compound, space group, case, method, result
MgSn2Sb2, #36, -, r2SCAN, D(E) averaged from about 0.2 eV below to about 0.2 eV above E_F 0.262 states/eV per atom
Nb2Se3, P21/m, +2.4% biaxial strain in the (100) plane, TM, D(E) averaged from about 0.2 eV below to about 0.2 eV above E_F 0.530 states/eV per atom
RhCo4Ga5, #123, +0.5% uniaxial strain along [001], r2SCAN, D(E) averaged from about 0.2 eV below to about 0.2 eV above E_F 0.411 states/eV per atom; DOS spin polarization near E_F 32.82 %; maximum spin magnetic moment on a single atom 0.637 μ_B
Np2Rh2Zn, #127, -, optPBE-vdW, D(E) averaged from about 0.2 eV below to about 0.2 eV above E_F 2.557 states/eV per atom; DOS spin polarization near E_F 73.72 %; maximum spin magnetic moment on a single atom 3.554 μ_B
MnPt2PdCo2, P4mm, -, PBEsol, D(E) averaged from about 0.2 eV below to about 0.2 eV above E_F 1.211 states/eV per atom; maximum spin magnetic moment on a single atom 2.856 μ_B; μ_orb of the most magnetic element 0.007 μ_B
Cd4SSe2Te, #123, at 3 GPa, LAK, D(E) averaged from about 0.2 eV below to about 0.2 eV above E_F 0.069 states/eV per atom
Zr2SnS4Te2, Cm, -, LDA, D(E) averaged from about 0.2 eV below to about 0.2 eV above E_F 0.227 states/eV per atom
TiPt2S5Se, #156, -1% biaxial strain in the (0001) plane, rev-vdW-DF2, "D(E) averaged from about 0.2 eV below to about 0.2 eV above E_F 0.139 states/eV per atom; energy relative to the unstrained structure 1.977 meV per atom; average in-plane normal stress (+ tensile, − compressive) -1.730 GPa"
ordered Ta0.75Nb0.25Ru, #139, +1.6% uniaxial strain along [110], LDA, D(E) averaged from about 0.2 eV below to about 0.2 eV above E_F 0.874 states/eV per atom
MoCu3, #59, -, PBEsol, D(E) averaged from about 0.2 eV below to about 0.2 eV above E_F 0.857 states/eV per atom
V4Cr, #166, -3% uniaxial strain along [0001], AM05, D(E) averaged from about 0.2 eV below to about 0.2 eV above E_F 1.464 states/eV per atom
PtSn4, #68, -, HSE06, D(E) averaged from about 0.2 eV below to about 0.2 eV above E_F 0.241 states/eV per atom